r2SCAN+rVV10 gives monoclinic ordered OsAsTe0.5Se0.5(100) surface (P21) a surface energy γ of 1.17 J/m^2. DFT (r2SCAN) predicts that the (111) surface of WIrPt2 (I-4m2) has a surface energy γ of 2.55 J/m^2. DFT (r2SCAN) predicts that the (011) surface of BaSiO3 (Pnma) has a surface energy γ of 0.47 J/m^2. DFT (r2SCAN) gives the (111) surface of TaCoB3 (Cmcm) (no spin) a surface energy γ of 2.32 J/m^2. r2SCAN+rVV10 gives triclinic TlAgMg3Te5(010) surface (P1) a surface energy γ of 0.46 J/m^2. r2SCAN+rVV10 predicts that rhombohedral Mg4Sc5In3S16(10-11) surface (R-3m) has a surface energy γ of 0.86 J/m^2. DFT (r2SCAN) predicts that monoclinic Nb35WN18(100) surface (Cm) has a surface energy γ of 3.11 J/m^2. r2SCAN+rVV10 gives hexagonal yttrium fluorosulfide(20-21) surface (remark: perhaps lowered by a distortion) a surface energy γ of 0.94 J/m^2. DFT (r2SCAN) predicts that the (100) surface of triclinic Cs2Mo2O7 (cesium dimolybdate) (P-1) (remark: perhaps lowered by a distortion) has a surface energy γ of 0.22 J/m^2. r2SCAN+D4 gives the (001) surface of beta-V2O5 (P21/m) a surface energy γ of 0.17 J/m^2. r2SCAN+rVV10 gives the (201) surface of As2Se3 (C2/m) a surface energy γ of 0.22 J/m^2. DFT (r2SCAN) gives rhombohedral Y2Ru3Ir(0001) surface (R-3m) a surface energy γ of 2.01 J/m^2. DFT (r2SCAN) gives tetragonal ScFeGa5(112) surface (P4/mmm) a surface energy γ of 1.22 J/m^2. r2SCAN+rVV10 gives orthorhombic BaY2Te4(001) surface (Pnma) a surface energy γ of 0.63 J/m^2. DFT (r2SCAN) gives rhombohedral Zr6Ru6OsAl(3-1-21) surface (R-3) a surface energy γ of 2.55 J/m^2. DFT (r2SCAN) gives hexagonal YNi4B(10-11) surface (P6/mmm) (no spin) a surface energy γ of 2.16 J/m^2.